Calculated properties

| crystal | system | functional | distance from the Bi atom to its nearest neighbour, Mo (charge 0) [Å] | displacement of the Bi atom from the lattice site (charge 0) [Å] | distance from the Bi atom to its nearest neighbour, Mo (charge -1) [Å] | displacement of the Bi atom from the lattice site (charge -1) [Å] |
|---|---|---|---|---|---|---|
| 2H-molybdenum diselenide | Bi at the Se position (BiSe) | HSE06 hybrid DFT | 2.81 | 0.39 | 2.79 | 0.32 |